Within PBE+D3(BJ), Fe2SSe (P4mm) (remark: doubtful; without LO-TO splitting) is found to have a top zone-centre optical mode of 416 cm-1. An atomically thin sheet of rhombohedral B2CSe (R3m) (1-layer slab) was studied in DFT-LDA (remark: doubtful), where its electron affinity equals 3.41 eV. The (001) surface of RuNiGeSi (P21) (9.4 Å film) was studied in DFT (PBEsol), where its surface energy per unit area equals 1.90 J m-2. A Si-for-P substitution in rock salt InP (1-in-16 replacement) was studied in RPBE (remark: doubtful: it includes the strain energy of another functional's geometry), where its substitutional energy equals 0.96 eV.